Calculated properties

r²SCAN predicts that the (11-20) surface of Co4Ga3Ge (R3) has a surface formation energy of 1.72 J m-2.